Formula & Case & Functional & Result \\
\hline
gas-phase reaction Mo(NtBu)2(NH2)2 → Mo(NtBu)2(NH2) + NH2 & - & PBE0-D3(BJ) & interatomic distance from molybdenum to the nitrogen atom of the leaving ligand in the reactant 1.961 angstrom; total Wiberg-Mayer bond order to the leaving ligand 0.91; relaxed force constant of the breaking bond 329 N/m; net Bader charge on the leaving group in the reactant -0.49 e; D$_{e}$ to unrelaxed fragments 381 kJ mol⁻¹ \\
gas-phase reaction MoF5(hmds) → MoF5 + hmds & hmds: bis(trimethylsilyl)amido & PBE0-D3(BJ) & interatomic distance from molybdenum to the nitrogen atom of the leaving ligand in the reactant 1.880 angstrom; total Wiberg-Mayer bond order to the leaving ligand 1.24; relaxed force constant of the breaking bond 363 N/m; net Bader charge on the leaving group in the reactant -0.08 e; D$_{e}$ to unrelaxed fragments 397 kJ mol⁻¹ \\
gas-phase reaction Mo(Me-amd)3 → Mo(Me-amd)2 + Me-amd & Me-amd: N,N'-dimethylacetamidinato & PBE0-D3(BJ) & interatomic distance from molybdenum to the nitrogen atom of the leaving ligand in the reactant 2.158 angstrom; total Wiberg-Mayer bond order to the leaving ligand 0.92; net Bader charge on the leaving group in the reactant -0.62 e; D$_{e}$ to unrelaxed fragments 488 kJ mol⁻¹ \\
gas-phase reaction MoF5(NiPr2) → MoF5 + NiPr2 & - & PBE0-D3(BJ) & interatomic distance from molybdenum to the nitrogen atom of the leaving ligand in the reactant 1.909 angstrom; total Wiberg-Mayer bond order to the leaving ligand 1.17; relaxed force constant of the breaking bond 353 N/m; net Bader charge on the leaving group in the reactant -0.05 e; D$_{e}$ to unrelaxed fragments 328 kJ mol⁻¹ \\
gas-phase reaction Mo(NEtMe)5 → Mo(NEtMe)4 + NEtMe & - & PBE0-D3(BJ) & interatomic distance from molybdenum to the nitrogen atom of the leaving ligand in the reactant 2.117 angstrom; total Wiberg-Mayer bond order to the leaving ligand 0.70; relaxed force constant of the breaking bond 179 N/m; net Bader charge on the leaving group in the reactant -0.53 e; D$_{e}$ to unrelaxed fragments 240 kJ mol⁻¹ \\
gas-phase reaction MoCl5(NHMe2) → MoCl5 + HNMe2 & - & PBE0-D3(BJ) & interatomic distance from molybdenum to the nitrogen atom of the leaving ligand in the reactant 2.352 angstrom; total Wiberg-Mayer bond order to the leaving ligand 0.36; relaxed force constant of the breaking bond 88 N/m; net Bader charge on the leaving group in the reactant 0.17 e; D$_{e}$ to unrelaxed fragments 172 kJ mol⁻¹ \\
gas-phase reaction Mo(MeCp)(CO)2(NO) → Mo(MeCp)(CO)2 + NO & - & PBE0-D3(BJ) & interatomic distance from molybdenum to the nitrogen atom of the leaving ligand in the reactant 1.800 angstrom; total Wiberg-Mayer bond order to the leaving ligand 1.51; relaxed force constant of the breaking bond 521 N/m; net Bader charge on the leaving group in the reactant -0.49 e; D$_{e}$ to unrelaxed fragments 363 kJ mol⁻¹ \\